First-principles data

indium gallium zinc oxide (R3m, no. 160), iron-for-zinc substitution ($\mathrm{Fe_{Zn}}$), modeled as ordered, net defect charge +2 e, N↑ − N↓ = 4; DFT-PBEsol (remark: its small supercell probably lowers the symmetry); Fe–O distance (5th nearest O atom) 2.06 Å; k$_{stretch}$(Fe–O) for the 5th nearest O 1.8 eV/Å²
beta-Ga2O3 (C2/m), Fe on Ga's site, octahedral Ga site, neutral, 5 unpaired electrons; hybrid DFT (HSE06); Fe–O interatomic distance (2 closest O neighbours) 1.95 Å; Fe–O bond-stretching force constant (2 nearest O neighbours) 6.3 eV/Å²; 3rd shortest Fe–O interatomic distance 1.96 Å; spring constant for stretching between iron and the 3rd closest oxygen atom 5.6 eV/Å²; Fe–O distance (4th nearest O atom) 2.06 Å; k$_{stretch}$(Fe–O) for the 4th nearest O 3.0 eV/Å²
alpha-alumina, interstitial iron ($\mathrm{Fe_{i}}$), charge state +2; hybrid DFT (HSE06); Fe–O interatomic distance (6 closest O neighbours) 1.94 Å; Fe–O bond-stretching force constant (6 nearest O neighbours) 11.2 eV/Å²; Fe–Al interatomic distance (2 closest Al neighbours) 2.22 Å; Fe–Al bond-stretching force constant (2 nearest Al neighbours) 9.8 eV/Å²
periclase (magnesium oxide), iron-for-magnesium substitution ($\mathrm{Fe_{Mg}}$), net charge: +1, number of unpaired electrons: 5; DFT-PBEsol; Fe–O interatomic distance (6 closest O neighbours) 2.06 Å; Fe–O bond-stretching force constant (6 nearest O neighbours) 1.8 eV/Å²